Calculated properties

Task: estimate the RPBE ΔSCF on r2SCAN+rVV10 geometries result for a Si atom (in C4H12N2Si; bonded to 2 N, and to 3 Rh of the surface) of reacted SiH2(NMe2)2 (split into C4H12N2Si (on Rh) and 2 × H (on Rh)) on pristine Rh(111) (adsorbate coverage of 1.01 per nm²) (remark: its lab check passed, but had no case like this; other products may be lower).
Answer: core-level Si 2p3/2 binding energy (from the Fermi level, calibrated to one measured line) 99.98 eV

Q: What does PBEsol on HSE06 geometries give for interstitial O in m-HfO<sub>2</sub> (charge -1, spin 1/2, about C1 symmetry, nucleus: O with 2 O at 2.03 to 2.30 Å and 3 Hf at 2.10 to 2.35 Å, part of the defect and with the most spin) (remark: this charge is never the stable one)?
A: The isotropic ¹⁷O hyperfine coupling a is -35.0 MHz, the axial ¹⁷O hyperfine coupling b (A∥ = a + 2b) is -84.3 MHz, the quadrupole coupling eQVzz/h of ¹⁷O is -7.16 MHz and the net spin on the atom (in its Voronoi cell) is 0.530 electrons.

Task: estimate the hybrid DFT (HSE06) result for an interstitial Al atom in cubic Y<sub>2</sub>O<sub>3</sub> [Ia-3] (μ<sub>i</sub> = μ<sub>i</sub>(pure element) for every species) (remark: a lower state may be missing; not checked against measurements).
Answer: formation energy with Fermi level in mid gap -0.79 eV, most stable charge with Fermi level in mid gap 3 e, formation energy with Fermi level at valence band top (charge +3) -9.27 eV, formation energy with Fermi level at valence band top (charge +2) -5.00 eV, formation energy with Fermi level at valence band top (charge +1) -0.25 eV and formation energy with Fermi level at valence band top (charge 0) 4.53 eV

Task: estimate the HSE06 on r2SCAN geometries result for an In atom (bonded to 6 O at 2.11 to 2.38 Å) in amorphous In-Ga-Zn-O (In:Ga:Zn = 2:1:2) (pristine structure from quench run 2) (remark: such values missed their lab check, which had only other elements; a learned potential made the glass).
Answer: quadrupole coupling C_Q of ¹¹⁵In 154 MHz

Q: What does RPBE give for Ti_6 on clean TiC(100) (no reaction with the surface) (remark: the same calculation in r2SCAN+rVV10 missed its lab check; a larger cell may hold a lower, longer shape; rests on an intact structure that is metastable against reacting with the surface)?
A: The energy of the heaped or upright form less the flat-lying form is 0.37 eV.

Q: What does rev-vdW-DF2 give for NH<sub>2</sub>* → NH* + H* on N-precovered, Si-terminated tetragonal MoSi<sub>2</sub>(112) (9.7 N/nm²) (simulation cell of 1.24 nm² in the surface plane) (remark: this method missed its lab check on clean surfaces' barriers; the layer has a lower arrangement that the search missed; the barrier may be too high, as the path starts above the reactants' lowest state; the surface itself rearranges; may include a further rebuilding of the surface; the barrier may be too low, as DFT didn't follow the whole path)?
A: The energy of the transition state less that on the clean surface, both relative to the gas is -0.19 eV.

Q: What does DFT (r2SCAN) give for an interstitial Ar atom in zinc-blende SiC (in the most stable geometry along its diffusion pathway) (remark: not checked against measurements)?
A: The relaxation volume (charge 0) is 19.4 Å³.

Q: What does HSE06 on r2SCAN geometries give for a Zn atom (with a share of the trapped electrons; neighbours O at 1.97 and 2.07 Å; H at 2.02 Å; nearest metal In at 2.75 Å; 1.91 Å from the defect) at an O vacancy holding one H (charge -1; as H on metal; the missing O was bonded to 1 Ga and 2 Zn; nearest metals Ga at 1.7 Å, Zn at 1.9 Å, Zn at 2.1 Å, Ga at 3.2 Å and Ga at 3.6 Å) in amorphous InGaZnO4 (remark: such values missed their lab check; a learned potential made the glass; it may ionize in a larger cell; metals trap two of the electrons, and in HSE06 such forms are almost never as stable as charge +1)?
A: The quadrupole coupling C_Q of ⁶⁷Zn is 25.4 MHz and the field-gradient asymmetry η is 0.84.

Task: estimate the DFT (r2SCAN) result for an O atom (bonded to 1 In and 2 Zn; to 2 In and 2 Zn without the defect; 2.80 Å from the defect) at an O vacancy holding one H (charge -1; as H on metal; the missing O was bonded to 1 In, 1 Ga and 1 Zn; nearest metals Zn at 1.8 Å, In at 1.8 Å, In at 2.8 Å, In at 2.9 Å and Ga at 3.1 Å) in amorphous In-Ga-Zn-O (In:Ga:Zn = 4:2:3) (remark: not checked against measurements; a learned potential made the glass; metals trap two of the electrons, and in HSE06 such forms are almost never as stable as charge +1; without the cell's charged background, about 0.2 eV higher per unit of positive charge; with the core hole its sign may differ).
Answer: initial-state O 1s binding-energy shift (relative to its element's mean in the defect-free film) -0.37 eV and initial-state O 1s binding-energy shift (relative to the same atom without the defect) -0.09 eV

Q: What does hybrid DFT (HSE06) give for the Σ59 (7-13)[11-2] symmetric tilt grain boundary in rock-salt MgO (remark: not checked against measurements)?
A: The grain boundary energy is 2.162 J/m².

Q: What does DFT (r2SCAN) give for Si [Fd-3m] (under uniaxial compression along [110], all other stress components relaxed)?
A: The distance between the Si-Si neighbours that the load stretches most (at 10% compressive strain) is 2.342 Å, the distance between the Si-Si neighbours that the load stretches most (at 12% compressive strain) is 2.336 Å, the distance between the Si-Si neighbours that the load stretches most (at 14% compressive strain) is 2.330 Å, the distance between the Si-Si neighbours that the load stretches most (at 15% compressive strain) is 2.328 Å and the distance between the Si-Si neighbours that the load stretches most (at 16% compressive strain) is 2.326 Å.

Task: estimate the r2SCAN+rVV10 result for the reaction Al-O + H2O → Al-OH + H-O of one molecule with one Al-O bond in amorphous MgAl<sub>2</sub>O<sub>4</sub> network (TS for attack on Al at one typical site: 1.78 Å bond, Al with 4 O neighbors, leaving O with 3 Al neighbors, angles to the bond 112° and 117°) (remark: a learned potential made the glass; other bonds change too; the attacked bond doesn't fully break; a higher saddle may lie on the way).
Answer: distance from the attacked Al to the leaving O 1.93 Å, distance from the attacked Al to the molecule's O 2.08 Å, distance from the molecule's O to the transferred H 1.50 Å and distance from the leaving O to the transferred H 1.01 Å